Ni-Pt-Zn compound NiPt₆Zn₂ [I4/mmm, #139]
functional: r2SCAN
formation enthalpy: -0.33 eV per atom